Simulation summary

formula	space group	system	method	remark	result
Gd1 Ge1 K1 S4(001) slab	P2₁	top layer K, then S	r²SCAN+rVV10	-	K surface-atom displacement along the outward normal, referenced to the slab center -0.20 Å
ordered LiTa₀.₇₅Nb₀.₂₅O₃	R3	Ti(Ta) defect, Wyckoff position 3a at (0, 0, 0.89), chemical potentials most favourable to the defect	r²SCAN with HSE06 band edges	further charges may be stable	midgap formation energy 0.33 eV
alpha-quartz germanium(IV) oxide	P3₁21	V(O)–V(Ge) complex	HSE06	the host may rearrange around v_Ge–v_O(-4); v_Ge–v_O(-4) may not be converged; v_Ge–v_O can rearrange into a lower defect; v_Ge(-4) may not be converged; v_Ge can rearrange into a lower defect	binding energy of the complex (V(Ge)′′′′ + V(O)× ⇌ (V(Ge)-V(O))′′′′, > 0 is attractive) 1.47 eV
HfO2	Pca21	Si on Hf's site next to Sr on Hf's site	HSE06	the host may rearrange around Si_Hf–Sr_Hf(0)	(0/-2) charge transition level above the VBM 1.63 eV; (0/-2) charge transition level below the CBM 4.46 eV
scheelite-type rubidium metaperiodate	-	V(O) defect	r²SCAN with HSE06 band edges	further charges may be stable	ZPL position for electron capture by a center of charge +1 3.35 eV; relaxation energy for electron capture in charge state +1 0.70 eV; mean phonon energy of the q → q − 1 electron-capture transition with q = +1 42 meV; lower limit of the Huang-Rhys parameter for electron capture at q = +1 16.9; classical nonradiative multiphonon (NMP) barrier for electron capture in charge state +1 2.49 eV; vertical emission energy for radiative electron capture by the +1 state 2.65 eV
Al3 Ge2 La3 Pd1(11-20) slab	P-62m	top layer 2 Al, then PdGe₂	r²SCAN	-	WF 4.10 eV
Cu2 Hf1 Te3	C2/m	Gd(Cu) defect, 4i site at (0.29, 0, 0.58), under the growth conditions most favorable for the defect	r²SCAN with HSE06 band edges	-	midgap formation energy 1.88 eV
Mg1 P2 Sn1	I-42d	Sn(P) defect, at the chemical potential limit most favorable to the defect	r²SCAN with HSE06 band edges	-	E_f(q = +2, E_F = E_VBM) 1.47 eV; E_f(q = +1, E_F = E_VBM) 1.33 eV; E_f(q = 0, E_F = E_VBM) 1.77 eV; E_f(q = -1, E_F = E_VBM) 3.05 eV
As1 Cd1 In1 S1	R3m	V(As) defect	r²SCAN+rVV10 with HSE06 band edges	further charges may be stable	E_ZPL (hole capture, initial charge 0) 0.63 eV; reorganisation energy λ for hole capture by a centre of charge 0 0.42 eV; average vibrational quantum for hole capture by a center of charge 0 12 meV; lower bound on the Huang–Rhys factor S for hole capture in charge state 0 34.7; classical hole capture barrier (q = 0) 0.02 eV
Ba2 Cd2 Cu2 S5	C2/m	Cd(Ba) defect	r²SCAN with HSE06 band edges	-	(+1/0) charge transition level above the VBM 0.19 eV; (+1/0) charge transition level below the CBM 2.00 eV; (0/-1) charge transition level above the VBM 1.63 eV; (0/-1) charge transition level below the CBM 0.56 eV; (-1/-2) charge transition level above the VBM 1.83 eV; (-1/-2) charge transition level below the CBM 0.37 eV
Ge2 Pd1(110) slab	Fm-3m	top layer Ge2 Pd1, then Ge2 Pd1	r²SCAN	-	mean of the two principal surface stresses (tension positive) 2.9 N/m
Ag5 Ba2 La1 S6	C2/m	Ag(Ba) defect, at the chemical potential limit most favorable to the defect	r²SCAN with HSE06 band edges	-	E_f(q = +1, E_F = E_VBM) 1.45 eV; E_f(q = 0, E_F = E_VBM) 1.44 eV; E_f(q = -1, E_F = E_VBM) 1.51 eV; E_f(q = -2, E_F = E_VBM) 4.25 eV; E_f(q = -3, E_F = E_VBM) 6.99 eV
ullmannite-type IrSbSe(100) slab	-	top layer SbSe, then 2 Ir, from the bulk band edges	HSE06	-	electron affinity χ 3.86 eV
KBrO4	Pnma	(001) surface, ending in O over O and K, from the bulk band edges	r²SCAN	-	valence band maximum below the vacuum level 8.29 eV
β-Si3N4	P63/m	Hf on Si's site next to Si on N's site	r²SCAN	-	(+1/0) charge transition level above the VBM 2.42 eV; (0/-1) charge transition level above the VBM 2.81 eV; (-1/-2) charge transition level above the VBM 3.98 eV
2H-WS2	P63/mmc	interstitial Ni	HSE06	further charges may be stable	FWHM at room temperature of the luminescence from electron capture by a centre of charge +1 0.23 eV